MgZn3S2Te2 (Pm), neutral Zn vacancy (site 2 of 3), 32-atom cell, from the pure elements by r2SCAN → formation energy E$_f$ 2.8 eV
monoclinic ordered Hf$_{0.5}$Ti$_{0.5}$MoN$_2$ (#12) by HSE06 → electronic DOS in a window of about ±0.2 eV centered on the Fermi energy 0.306 states/eV per atom
monoclinic Sn$_2$Ge$_4$Te$_3$S$_3$ (#6) by PBEsol → V/N 25 Å³/atom
rhombohedral Al$_7$P$_4$As$_3$ (#146), substitutional germanium impurity at the phosphorus site (site 2 of 2), 1/12 substitution by r2SCAN+SOC → energy of substitution 2.6 eV
Cu2Sb-type manganese aluminum germanide, substitutional ruthenium impurity at the manganese site, 1/8 substitution by SevenNet-l3i5 (machine-learned potential) → energy of substitution 0.1 eV
Sr14CaMg (P4/mmm), neutral Sr vacancy (site 2 of 5), 32-atom cell, from the pure elements by MACE-MPA-0 (machine-learned potential) → formation energy E$_f$ 0.9 eV
orthorhombic AlGeTe$_3$ (#36), freestanding sheet, 1L by HSE06 → electronic DOS in a window of about ±0.2 eV centered on the Fermi energy 0.318 states/eV per atom
rhombohedral Nb$_2$Co$_3$Cu (#166), neutral cobalt antisite on the niobium site, cell size N$_{atoms}$ = 24 by PBEsol → electronic DOS in a window of about ±0.4 eV centered on the Fermi energy 1.330 states/eV per atom, spin polarization around the Fermi energy -7.38 %, cell spin magnetic moment 4.025 μ_B, highest spin moment of any atom 1.115 μ_B